ligand-dissociation step Mo(cyclo[CCHCHCHCHCH])* ⟶ Mo* + cyclo[CCHCHCHCHCH]* at the Mo(321) surface by rev-vdW-DF2 (remark: this method puts whole depositions too far uphill) -> reaction energy (each species adsorbed separately) 0.31 eV
a-InGaZnO4 cooled at a rate of 270 × 10¹² K/s, H atom (neighbours Ga at 1.64 Å (which has 3 O), Zn at 1.77 Å (3 O); nearest O at 2.69 and 2.74 Å) at an O vacancy holding two H (charge +2; as one H on metal and a hydroxyl; the missing O was bonded to 2 Ga and 1 Zn; nearest metals Ga at 1.8 Å, Zn at 1.9 Å, Ga at 2.4 Å, In at 2.8 Å and Zn at 3.6 Å) by HSE06 on r2SCAN geometries (remark: such values missed their lab check, which had only other elements; a learned potential made the glass; includes a lasting rearrangement of the glass) -> quadrupole coupling C_Q of ²H 0.074 MHz, field-gradient asymmetry η 0.32
gas-phase dissociative electron attachment e⁻ + (CH2SiH2)2 → C2H7Si2 (SMILES [CH]1[SiH2]C[SiH2]1) + H⁻, parent molecule: 1,3-disilacyclobutane by r2SCAN-D4//ωB97X-D3(BJ) (remark: not checked against measurements) -> thermochemical threshold energy at 0 K 3.31 eV
α-quartz SiO2, substitutional Au impurity at the Si site (Au(Si)), total spin moment of 1 μB in the -2 charge state and 0 μB in the -3 charge state, with a metastable structure in the -2 charge state by hybrid DFT (HSE06) (remark: an unsure charge correction; such energies were too low in their lab check) -> vertical photoionization energy (electron release from charge -3) 2.58 eV, vertical emission energy if radiative (hole capture at charge -3) 5.24 eV
gas-phase dissociative ionization e⁻ + dmp → (CH3)2NCH2CH2CH⁺ (rearranged) + H + 2 e⁻, parent molecule: 3-dimethylaminopropyl radical by B2GP-PLYP-D3(BJ)//ωB97X-D3(BJ) (remark: not checked against measurements) -> thermochemical threshold energy at 0 K 9.00 eV
H2S adsorbed on amorphous HfO2 with 6.7 F per nm², coverage 0.84 per nm², intact by HSE06-D3//r2SCAN+rVV10 (remark: not checked against measurements; one small patch, and a learned potential made the glass; the surface is metastable, as it has a lower form) -> adsorption energy (negative if bound) -0.90 eV
the gas-phase dissociative ionization e⁻ + SnMe3(NHMe) → SnMe3⁺ + NHMe + 2 e⁻ by PBE0-D3(BJ)//ωB97X-D3(BJ) (remark: not checked against measurements) -> thermochemical threshold energy at 0 K 9.12 eV
aqueous-phase ligand exchange between [TaO(C2H4NO2)(OH)2(H2O)] and C2H5NO2 yielding [TaO(C2H4NO2)2(OH)(H2O)] + H2O, ligand, in any protonation state: glycinate by ωB97M-V/C-PCM//B3LYP-D4 with no outer waters (remark: not checked against measurements, and ωB97M-V/SMD's mean absolute error on binding constants is 8.1 log units) -> log10 of the equilibrium constant at 25 °C 5.2
product complex for the gas-phase abstraction reaction VCl4 + H → VCl3 + HCl, triplet electronic state by ωB97M-V//ωB97X-D3(BJ) (remark: not checked against measurements) -> enthalpy at 298 K relative to the separated reactants -227.5 kJ/mol
amorphous In-Ga-O with In:Ga = 3:1, H atom (neighbours In at 1.97 Å (which has 6 O), In at 2.03 Å (5 O), In at 2.08 Å (4 O); nearest O at 2.61 and 2.62 Å) at an O vacancy holding two H (charge 0; as two H on metals; the missing O was bonded to 3 In; nearest metals In at 1.9 Å, In at 2.1 Å, In at 2.1 Å, In at 3.7 Å and In at 3.7 Å) by HSE06 on r2SCAN geometries (remark: such values missed their lab check, which had only other elements; a learned potential made the glass) -> quadrupole coupling C_Q of ²H -0.038 MHz, field-gradient asymmetry η 0.22
the gas-phase dissociation AuCl⁺ → Au + Cl⁺ by ωB97M-V//ωB97X-D3(BJ) (remark: not checked against measurements; includes a large, rough spin-orbit shift) -> dissociation energy at 0 K 5.67 eV
H-terminated Si(001)-(2×1) except at the reaction site, reaction Si3H8(g) → Si2H5* + SiH3* (dissociative adsorption) at the two atoms of one dimer (bare Si and bare Si), 2.36 nm² surface cell by transition-state theory on HSE06-D3(BJ)//r2SCAN+rVV10 with a CCSD(T) cluster correction (remark: r2SCAN+rVV10 missed its lab check on barriers; a lower path may exist) -> log10 of the rate of crossing the barrier in s⁻¹ (from the gas at 1 Torr, per free site, 400 °C) -0.8, log10 of the rate of crossing the barrier in s⁻¹ (from the gas at 1 Torr, per free site, 600 °C) -0.4, log10 of the rate of crossing the barrier in s⁻¹ (from the gas at 1 Torr, per free site, 800 °C) -0.1, log10 of the rate of crossing the barrier in s⁻¹ (from the gas at 1 Torr, per free site, 1000 °C) 0.1, log10 of the rate constant of crossing the barrier in s⁻¹ (from the adsorbed state, 400 °C) 7.4, log10 of the rate constant of crossing the barrier in s⁻¹ (from the adsorbed state, 600 °C) 8.7